Calculated properties

r2SCAN+rVV10//rev-vdW-DF2 gives SiCl4 adsorbed on Si-terminated tetragonal WSi2(112) precovered with 18.5 W per nm² (1.24 nm² cell) (remark: the same calculation in rev-vdW-DF2 missed its lab check on clean surfaces; an adsorbed state may be short-lived; it may split as it lands; the layer is metastable; it binds differently on the clean surface) a change in adsorption energy from the clean surface (positive if weaker) of -1.10 eV. r2SCAN on HSE06 geometries predicts that P on Si's site next to Ti on Hf's site in HfSiO4 [I41/amd] (charge -3, spin 1, about C1 symmetry, nucleus: Si with 4 O at 1.60 to 1.63 Å, 3.49 Å from the atom with the most spin) (remark: the isotropic part lacks core polarization) has an isotropic ²⁹Si hyperfine coupling a of -5.47 MHz and an axial ²⁹Si hyperfine coupling b (A∥ = a + 2b) of -0.37 MHz. rev-vdW-DF2 predicts that the band of the Ge-O stretch of OH bonded to Ge (2 modes per cell) at the reacting site after the step O-H* + MoO2Cl2 → O-MoO2Cl* + HCl on Ge(100)-2×1 saturated with one OH and one H per dimer (OH groups aligned on one side of the row) (simulation cell of 1.3 nm²) (remark: the product may have lower forms) has a mean length of the stretching bonds of 1.862 Å. ωB97M-V/SMD//B3LYP-D4 predicts that Si–N bond cleavage by aqueous H$_2$PO$_4$⁻ in the silicon nitride cluster model Si(NHSiH$_3$)F$_2$-NHSiH$_3$ (3 additional explicit water molecules, 1 M etchant, associative pathway, not the lowest path found) (remark: this method missed its lab check; ωB97M-V's Si-N barriers are far below those from measured etch rates) has a Gibbs energy barrier at 25 °C (largest rise from the reactants or any minimum reached first) of 38.9 kJ/mol. r²SCAN predicts that SiGe (F-43m) at a substitutional S doping level of 3.7×10²⁰ cm⁻³ (Si-site dopant fraction x = 1.56%) (chemically ordered alloy, ordered neutral dopants, lattice constants fixed at pristine r2SCAN values, dopant site symmetry -43m, SOC neglected) (remark: not checked against measurements; another form is close in energy, and other methods may prefer it; its carriers are neither clearly free nor bound) has an energy of the conduction valley at L relative to the band edge (undoped host) of 0.421 eV. HSE06 gives the point defect $\mathrm{Co_{Ti}}$ in rutile titanium dioxide (charge -1, spin 2, about D2h symmetry, nucleus: Ti with 6 O at 1.94 to 1.99 Å, 3.55 Å from the atom with the most spin, mean of 4 alike) (remark: hardly checked against measurements for such a metal; the ground state is unsure) an isotropic ⁴⁷Ti hyperfine coupling a of -0.19 MHz and an axial ⁴⁷Ti hyperfine coupling b (A∥ = a + 2b) of -0.18 MHz. RPBE//rev-vdW-DF2 predicts that the reaction RuO4* → RuO3* + O* on Ru(10-15) precovered with 8.9 NH per nm² (1.35 nm² cell) (remark: the layer rearranges into a higher form than its reference, and a lower one may exist; no saddle, as the path falls straight to the products; further bonds break past the saddle) has an energy of the proposed path's top above the adsorbed reactant of 0.51 eV and an energy of the proposed path's top relative to the gas-phase reactant of -1.68 eV. r²SCAN gives cubic SrTiO$_3$ (Pm-3m) doped with F on 4.17% of the O sites (2.1×10²¹ cm⁻³) (regularly spaced neutral dopants, constrained to the pristine r2SCAN cell, no SO coupling) (remark: not checked against measurements; forms that distort the whole host were lower) a shift on doping of the lowest level into which the valence band edge splits of -0.483 eV, a spectral weight of the lowest level into which the valence band edge splits of 10 %, a shift on doping of the second-lowest level into which the valence band edge splits of -0.362 eV, a spectral weight of the second-lowest level into which the valence band edge splits of 12 %, a shift on doping of the third-lowest level into which the valence band edge splits of -0.073 eV and a spectral weight of the third-lowest level into which the valence band edge splits of 41 %. ωB97X-D3(BJ) predicts that the post-reactive complex in the gas-phase reaction of AlF$_3$ with HBr to give AlBrF$_2$ and HF (singlet state) has an entropy at 298 K and 1 bar relative to the separated reactants of -111.4 J/(mol K) and a total Hirshfeld charge on the first reactant's atoms of -0.09 e. LAK on r2SCAN geometries gives an O atom (neighbours Zn at 2.00 Å (which has 4 O), In at 2.07 Å (4 O), Zn at 2.13 Å (4 O), In at 2.20 Å (4 O); 3.01 Å from the defect) at an O vacancy holding two H (charge 0; as two H on metals; the missing O was bonded to 4 In; nearest metals In at 2.2 Å, In at 2.3 Å, In at 2.4 Å, In at 2.8 Å and Zn at 3.0 Å) in a-InGaZnO (In:Ga:Zn = 2:1:3) (remark: such values missed their lab check; a learned potential made the glass) a quadrupole coupling C_Q of ¹⁷O of -3.20 MHz and a field-gradient asymmetry η of 0.37. HSE06 ΔSCF on r2SCAN+rVV10 geometries predicts that a surface O atom (bonded to Si, and to Al of the adsorbate; 0.1 Å above the adsorbate-free surface's top heavy atom) beside the adsorbed product of the step O-H* + AlMe2(OiPr) → O-AlMe(OiPr)* + CH4 on a-SiO$_2$ (4.1 OH/nm²) (0.69 nm⁻² coverage) (remark: its lab check passed, but had no case like this; one small patch, and a learned potential made the glass; the surface is metastable, as it has a lower form; the product may have lower forms) has a core-level O 1s binding energy (from the vacuum level of the adsorbate-free surface, calibrated to one measured line) of 537.05 eV and a core-level O 1s binding-energy shift (relative to the substrate's own line) of -1.12 eV. r2SCAN+rVV10 gives the band of the Ga-O stretch of OH bonded to Ga (the higher in wavenumber of 2 such; one mode per cell) at the reacting site before the step O-H* + TiCl4 → O-TiCl3* + HCl on amorphous InGaZnO4 with 6.9 OH per nm² (1.2 nm² cell) (remark: not checked against measurements; one small patch, and a learned potential made the glass) an infrared intensity (per cell, field normal to the surface) of 23 km/mol. DD-PBE0 on r2SCAN geometries predicts that an excess Mn atom in non-crystalline Si$_3$N$_4$ (Fermi level at the middle of the band gap) (remark: not checked against measurements; a learned potential made the glass; no lower charge was tried; the guest binds to a flaw of the glass in some cells; this method may prefer other sites) has a most stable charge state of 0.00 e. PBEsol predicts that the band of the Si-N stretch of NH bonded to two Si (mixed with the Si-N stretch of NH2 bonded to Si; one mode per cell) at the reacting site before the step N-H* + Hf(NMe2)4 → N-Hf(NMe2)3* + HNMe2 on amorphous Si3N4 with 4.3 NH2 and 4.3 NH per nm² (1.2 nm² cell) (remark: one small patch, and a learned potential made the glass) has a mean length of the stretching bonds of 1.719 Å. r²SCAN predicts that Mn on Ga's site next to Si on Ga's site in wurtzite GaN [P63mc] (in its lowest form at each charge) (remark: not checked against measurements) has a relaxation volume (charge +1, Fermi level at the valence band top) of -3.5 Å³, a relaxation volume (charge +1, Fermi level at the conduction band bottom) of 2.2 Å³, a slope of the formation energy with tensile biaxial strain in the (001) plane (charge +1, Fermi level at the valence band top) of 18 meV/%, a slope of the formation energy with tensile strain under uniaxial stress along [100] (charge +1, Fermi level at the valence band top, minimum over orientations) of -20 meV/% and a slope of the formation energy with tensile strain under uniaxial stress along [100] (charge +1, Fermi level at the valence band top, maximum over orientations) of 19 meV/%. HSE06 + one-dimensional multiphonon theory gives a vacancy of O next to a vacancy of O in HfZrO4 [Pc] (on the O site with 2 Hf + 1 Zr neighbours at a mean 2.11 Å and the O site with 2 Hf + 2 Zr neighbours at a mean 2.19 Å, net spin 1 μB at charge +3 and 0 μB at charge +2, in a metastable form at charge +3) (remark: one charge is never the lowest (negative U); the pair isn't bound at some charges; from an extrapolated curve; other routes probably dominate; such values missed their lab check badly, and real capture can be far faster) a direct multiphonon capture cross-section at 300 K (electron capture at charge +3) of 3.5e-17 cm², a direct multiphonon capture cross-section at 150 K (electron capture at charge +3) of 1.5e-17 cm², a direct multiphonon capture cross-section at 450 K (electron capture at charge +3) of 9.8e-17 cm², a direct multiphonon capture coefficient at 300 K (electron capture at charge +3) of 3e-10 cm³/s and an activation energy of the capture cross-section near 300 K (electron capture at charge +3) of 0.06 eV.